First-principles data

WN2 (space group P6_3/mmc) by GW (G0W0 from PBE) => calculated direct gap Eg,dir 2.127 eV
MoAg (space group Pm-3m) by LDA => formation energy from the elements 0.89 eV atom⁻¹